Simulation summary

Co2PdTa4Se12 (C2/m), r2SCAN structure, axes b < a < c | r2SCAN + Boltzmann transport with a constant mean free path (remark: this method missed its lab check; without dispersion, so weakly bound layers or chains may lie too far apart; its Fermi surface is small, so slight doping could change this greatly; may not be converged; the bands' parts of the mean Hall coefficient nearly cancel, so unequal scattering could change even its sign; so anisotropic that a polycrystal's value can lie far from the mean; numerically unsure, as it hardly conducts in one direction) | single-band carrier concentration at 295 K from the absolute value of the mean R$_H$: 0.0755 ×10²² cm⁻³
lanthanum rhodium germanide La$_3$Rh$_4$Ge$_4$ (#71), structure optimized with r2SCAN, axes chosen so that c > b > a | HSE06 + Boltzmann transport with a constant mean free path (remark: the same calculation in r2SCAN missed its lab check; so anisotropic that a polycrystal's value can lie far from the mean) | single-band carrier concentration at 295 K from the absolute value of the mean R$_H$: 2.03 ×10²² cm⁻³ | μ$_H$/λ at 295 K (mean free path λ in nm): 1.28 cm²/(V s)